DFT results

| Formula | Symmetry | Case | Theory | Remark | Result |
|---|---|---|---|---|---|
| GaTlSSe | #156 | +0.75% biaxial strain in the (0001) plane | PBE+D3(BJ) | - | lattice constant a 3.895 Å; lattice constant c 16.01 Å; density 6.082 g/cm³; mean distance to the nearest neighbour 2.550 Å; shortest distance from S to its first shell of neighbours 2.442 Å; longest distance from S to its first shell of neighbours 2.592 Å |
| Sn$_8$AuPd | #21 | -3% uniaxial strain along [010] | revPBE | - | volume 26.2 Å³/atom |
| Zr6CN3 | R3 | - | r2SCAN | - | density of states within about 0.2 eV of the Fermi level 0.590 states/eV per atom |
| WTa$_4$N$_5$ | #187 | - | PET-OMat-S (machine-learned potential) | without LO-TO splitting | highest zone-center phonon 607 cm-1 |